## Ag2In [P-6m2]
HSE06 results
remark: doubtful
N(E) within ~0.4 eV of EF: 0.219 states/eV per atom

## NbRh [P4/mmm]
SG4 results
N(E) within ~0.4 eV of EF: 0.881 states/eV per atom

## C2N4Ta3W3 [P3m1, no. 156]
rev-vdW-DF2 results
N(E) within ~0.4 eV of EF: 0.185 states/eV per atom

## S6Se2Sn3V [P2/m, no. 10]
r2SCAN+D3(BJ) results
N(E) within ~0.4 eV of EF: 0.256 states/eV per atom
DOS spin polarization near EF: 63.38 %
highest spin moment of any atom: 1.230 μ_B

## Al7Rh2Ru5 [P2/m, no. 10], Cu dopant on a Ru site (CuRu) (site 2 of 3), on 1 of 10 sublattice sites
AM05 results
N(E) within ~0.4 eV of EF: 0.538 states/eV per atom

## ZrCrNi4 [F-43m], Ta substituting for Zr, 1 in 4
r2SCAN results
remark: not the ground state
N(E) within ~0.4 eV of EF: 0.845 states/eV per atom
DOS spin polarization near EF: -10.14 %
total magnetization of the cell: 20.63 μ_B
highest spin moment of any atom: 3.562 μ_B

## CrIrTi2 [Fm-3m, no. 225], Rh dopant on an Ir site (RhIr), on 1 of 8 sublattice sites
PBEsol results
N(E) within ~0.4 eV of EF: 0.898 states/eV per atom
DOS spin polarization near EF: -34.18 %
total magnetization of the cell: 4.97 μ_B
highest spin moment of any atom: 0.782 μ_B

## Al3As2In3N4 [Cm, no. 8], neutral In vacancy (VIn) (site 1 of 3), 36 atoms per supercell
LDA results
N(E) within ~0.4 eV of EF: 0.160 states/eV per atom

## Rh2Pd13 [P-1], Au substituting for Rh, 1 in 4
HISS results
N(E) within ~0.4 eV of EF: 0.422 states/eV per atom
DOS spin polarization near EF: -62.35 %

## AlGa3NP3 [R3m, no. 160]
optPBE-vdW results
N(E) within ~0.4 eV of EF: 0.076 states/eV per atom

## MgOY3 [C2/m, no. 12], C dopant on an O site (CO), on 1 of 7 sublattice sites
r2SCAN results
N(E) within ~0.4 eV of EF: 0.639 states/eV per atom

## Al8CuPt2Ru [P422, no. 89]
HSEsol results
N(E) within ~0.4 eV of EF: 0.345 states/eV per atom

## GaPd5Zr [P4/mmm, no. 123], neutral Pd vacancy (VPd) (12-fold site), 28 atoms per supercell
WC results
N(E) within ~0.4 eV of EF: 0.206 states/eV per atom

## Co2FeMn2Ni7 [P4mm, no. 99], Cu dopant on a Mn site (CuMn) (next to 12 Ni), on 1 of 8 sublattice sites
PBEsol results
N(E) within ~0.4 eV of EF: 1.183 states/eV per atom
DOS spin polarization near EF: 0.07 %
total magnetization of the cell: 55.83 μ_B
highest spin moment of any atom: 3.030 μ_B

## HfS3TeZr [P-3m1, no. 164]
optB88-vdW results
N(E) within ~0.4 eV of EF: 0.277 states/eV per atom

## CuPd3Y4 [Pmm2, no. 25]
LDA results
N(E) within ~0.4 eV of EF: 0.685 states/eV per atom